Simulation summary

crystal; system; method; remark; result
adsorbate-free CoSi2(111) cut to expose an intact Si-Co-Si sandwich layer; O atom (bonded to 2 H, and to Si of the surface) of intact adsorbed H2O, coverage 0.91 per nm²; PBEsol ΔSCF on r²SCAN+rVV10 geometries; not checked against measurements; shift in O 1s core ionisation energy (binding energy plus adsorbate-free surface work function) relative to oxygen attached to 2 H in H2O gas -0.69 eV
InGaZnO4 (amorphous, quench rate = 270 K/ps); "O atom (neighbours Zn at 1.89 Å (which has 4 O), Zn at 1.95 Å (5 O), In at 2.02 Å (5 O); 3.09 Å from the defect) at an O vacancy (charge +2; the missing O was bonded to 1 In, 1 Ga and 2 Zn; nearest metals In at 2.4 Å, Zn at 2.4 Å, Ga at 2.6 Å, Zn at 3.0 Å and Zn at 3.2 Å)"; r²SCAN ΔSCF; "not checked against measurements; a learned potential made the glass; without the cell's charged background, about 0.2 eV higher per unit of positive charge"; O 1s core-level binding energy shift relative to the O average in the defect-free film -0.94 eV
clean β-Si3N4(0001) surface; "O atom (bonded to H and C; donating an H bond to O) of intact adsorbed acetylacetone (enol), coverage 0.67 per nm²"; PBEsol ΔSCF on r²SCAN+rVV10 geometries; "not checked against measurements; the surface is metastable, as it has a lower form; at best metastable, as a reacted form is lower; less sure, as electrons probably drifted into a level that the hole pulls down"; core-level O 1s binding-energy shift (relative to O bonded to H and C in gaseous Hacac) 0.98 eV
amorphous indium gallium zinc oxide with an atomic ratio of In:Ga:Zn = 4:1:1; "O atom (neighbours Ga at 1.91 Å (which has 4 O), Zn at 2.04 Å (4 O), In at 2.14 Å (5 O), In at 2.21 Å (6 O); 3.8 Å from the defect) at an O vacancy (charge +2; the missing O was bonded to 2 In, 1 Ga and 1 Zn; nearest metals Ga at 2.3 Å, In at 2.3 Å, In at 2.5 Å, Zn at 2.7 Å and In at 3.6 Å)"; r²SCAN ΔSCF; "not checked against measurements; a learned potential made the glass; includes a lasting rearrangement of the glass; without the cell's charged background, about 0.2 eV higher per unit of positive charge"; O 1s core-level binding energy shift relative to the O average in the defect-free film 0.72 eV
a-Al2O3/a-InGaZn4O7 stack; "O atom (bonded to 1 H at 0.97 Å, 1 Al at 1.88 Å and 1 Zn at 1.92 Å; bonded to the added H; 0.3 Å into the amorphous Al2O3 from the interface) at an O vacancy with added 2 H (charge +4; 0.3 Å into the amorphous InGaZn4O7 from the interface) in a stack"; r²SCAN ΔSCF on HSE06 geometries; "atoms' shifts narrowly missed their lab check; one small model of the interface; includes a wider rearrangement of the stack; atoms move off their sites; the passivant doesn't stay bonded at the defect; includes this model's interface dipole"; core-level shift (CLS) of O 1s from its mean binding energy inside the pristine (defect-free) amorphous InGaZn4O7 2.96 eV
In-Ga-O in the amorphous phase (In:Ga at. ratio 1:5); "O atom (neighbours Ga at 1.82 Å (which has 4 O), Ga at 1.88 Å (4 O), Ga at 2.04 Å (4 O); 2.3 Å from the defect) at an O vacancy (charge 0; the missing O was bonded to 3 Ga; nearest metals Ga at 1.5 Å, Ga at 1.6 Å, Ga at 2.2 Å, Ga at 3.5 Å and Ga at 3.9 Å)"; HSE06 ΔSCF on r²SCAN geometries; "not checked against measurements; a learned potential made the glass"; O 1s core-level binding energy shift relative to the O average in the defect-free film 0.04 eV
amorphous In-Ga-Zn oxide (In:Ga:Zn = 5:1:6); "O atom (neighbours In at 2.12 Å (which has 4 O), In at 2.19 Å (5 O), In at 2.26 Å (4 O), In at 2.46 Å (5 O); 2.33 Å from the defect) at an O vacancy (charge 0; the missing O was bonded to 4 In; nearest metals In at 1.5 Å, In at 2.1 Å, In at 2.2 Å, In at 2.6 Å and Zn at 3.7 Å)"; HSE06 ΔSCF on r²SCAN geometries; "not checked against measurements; a learned potential made the glass"; O 1s core-level binding energy shift relative to the O average in the defect-free film 0.37 eV
amorphous In-Ga-Zn oxide (In:Ga:Zn = 3:1:2); O atom (neighbours Ga at 1.85 Å (which has 4 O), Zn at 2.04 Å (4 O), In at 2.19 Å (6 O)), defect-free, quenched sample 1; LAK ΔSCF on r²SCAN geometries; "not checked against measurements; a learned potential made the glass"; O 1s core-level binding energy shift relative to the O average in the defect-free film -0.14 eV